formula	symmetry	system	theory	remark	result
gaseous CF3COMe	-	name: 1,1,1-trifluoroacetone	G0W0@ωB97X-D3(BJ)//ωB97X-D3(BJ)	-	electron binding energy of occupied level 7, numbered downward from the highest with degenerate levels taken together 16.5 eV; electron binding energy of occupied level 8, numbered downward from the highest with degenerate levels taken together 17.3 eV; electron binding energy of occupied level 9, numbered downward from the highest with degenerate levels taken together 17.4 eV; electron binding energy of occupied level 10, numbered downward from the highest with degenerate levels taken together 18.3 eV
ordered Hf$_{0.5}$Zr$_{0.5}$O$_{2}$	Pc, #7	Sr–Ti defect pair ($\mathrm{Sr_{Hf}}$–$\mathrm{Ti_{Hf}}$), polar orthorhombic phase, Hf and Zr in alternate (001) planes, charge -1, spin 1/2, about C1 symmetry, nucleus: Hf with 7 O at 2.03 to 2.27 Å, 2.08 Å from the atom with the most spin	DD-PBE0 on HSE06 geometries	this charge is never the stable one	site spin magnetisation (Voronoi-cell integration) -0.013 electrons
amorphous Ga-Zn oxide (Ga:Zn = 1:2)	-	Zn atom (bonded to 5 O; 3.29 Å from the defect) at an O vacancy holding one H (charge +1; as H on metal; the missing O was bonded to 1 Ga and 2 Zn; nearest metals Ga at 1.7 Å, Zn at 1.9 Å, Zn at 3.3 Å, Zn at 3.3 Å and Ga at 3.3 Å)	DFT (r2SCAN)	such values missed their lab check; a learned potential made the glass	electric quadrupole interaction constant C_Q(⁶⁷Zn) -18.1 MHz; EFG tensor asymmetry 0.58
AlN(10-10) terminated by Al–NH$_{2}$ and N–H groups (one per surface Al and N, respectively)	-	reaction N-AlH2(NMe3)* + NH3 → N-AlH(NH2)(NMe3)* + H2 (co-reactant's ligand exchange; following N-H* + AlH3(NMe3) → N-AlH2(NMe3)* + H2; the grafted Al is bonded to one N and two NH2 of the surface), 0.93 nm² cell	HSE06-D3(BJ)//r2SCAN+rVV10	not checked against measurements; other bonds change too	E(separated products) − E(separated reactants) -0.60 eV; energy of desorption of the volatile reaction product 0.10 eV
aqueous [Ru(NH$_{3}$)$_{6}$(H$_{2}$O)]4+ complex	-	capped trigonal prismatic, singlet	B3LYP-D4/C-PCM with no outer waters	-	O–H distance for the bond involving the most positive hydrogen atom 0.974 Å; zero point energy E$_{ZP}$ 713.9 kJ/mol; ligancy of Ru 7
a-InGaZnO (In:Ga:Zn = 2:3:1)	-	In atom (with a share of the trapped electrons; neighbours O at 2.13, 2.14, 2.17 and 2.19 Å; nearest metal In at 2.72 Å; 1.77 Å from the defect) at an O vacancy (charge 0; the missing O was bonded to 3 In; nearest metals In at 1.8 Å, In at 2.0 Å, In at 2.5 Å, Zn at 3.4 Å and Ga at 3.5 Å)	DFT (r2SCAN)	such values missed their lab check, which had only other elements; a learned potential made the glass	C_Q(¹¹⁵In) 267 MHz; EFG tensor asymmetry 0.19
clean Rh(111)	-	Si atom (bonded to 4 Br) of intact adsorbed SiBr4, coverage 1.01 per nm²	RPBE ΔSCF on r2SCAN+rVV10 geometries	its lab check passed, but had no case like this; at best metastable, as a reacted form is lower	Si 2p3/2 BE (vs. E$_{F}$, one-point calibration to experiment) 101.96 eV
Y-doped polar orthorhombic HfO$_{2}$ (Pca2₁) with Y on 12.5% of cation sites and charge-compensating vacancies on 3.12% of O sites	-	(111) film at -2% biaxial strain, one quasi-random Hf28Y4O62 cell, single domain, axis 1 the long one and 3 along the polarization as counted from fluorite	DFT (LDA)	not checked against measurements	d$_{33}$,f along the film normal -1.73 pm/V